{"compound": "Cd₅TeSe₄", "space_group": "P3m1", "method": "derived from HSE06, and from the study of doping limits (r2SCAN+rVV10, against HSE06's band edges)", "energy difference between the n-type and p-type doping limits [eV]": 2.16}
{"compound": "ZnGeSbAs", "space_group": "Cc", "method": "derived from HSE06, and from the study of doping limits (r2SCAN+rVV10, against HSE06's band edges)", "energy difference between the n-type and p-type doping limits [eV]": 0.96}
{"compound": "spinel MgLu₂Se₄", "method": "derived from HSE06, and from the study of doping limits (r2SCAN, against HSE06's band edges)", "energy difference between the n-type and p-type doping limits [eV]": 2.99}
{"compound": "KGe2N3", "space_group": "Cmc21", "method": "derived from HSE06, and from the study of doping limits (r2SCAN+rVV10, against HSE06's band edges)", "energy difference between the n-type and p-type doping limits [eV]": 2.54}
{"compound": "AlCd₂CuS₄", "space_group": "I4̄2m", "method": "derived from HSE06, and from the study of doping limits (r2SCAN, against HSE06's band edges)", "energy difference between the n-type and p-type doping limits [eV]": 1.25}
{"compound": "double perovskite TaLa₂NaO₆", "method": "derived from HSE06, and from the study of doping limits (r2SCAN, against HSE06's band edges)", "energy difference between the n-type and p-type doping limits [eV]": 3.01}
{"compound": "SmTlTe₂", "space_group": "R3̄m", "method": "derived from HSE06, and from the study of doping limits (r2SCAN+rVV10, against HSE06's band edges)", "energy difference between the n-type and p-type doping limits [eV]": 1.63}
{"compound": "Ga₂InN₃", "space_group": "Cmc2₁", "method": "derived from HSE06, and from the study of doping limits (r2SCAN, against HSE06's band edges)", "energy difference between the n-type and p-type doping limits [eV]": 3.45}